DFT results

* the reaction CH3CH* → CH3C* + H* on Ru(10-11): harmonic transition-state theory on RPBE//rev-vdW-DF2 log10 of the forward rate constant in s⁻¹ (200 °C) 12.8, log10 of the forward rate constant in s⁻¹ (300 °C) 12.9, log10 of the forward rate constant in s⁻¹ (400 °C) 13.0, log10 of the backward rate constant in s⁻¹ (300 °C, per site at unit coverages) 5.1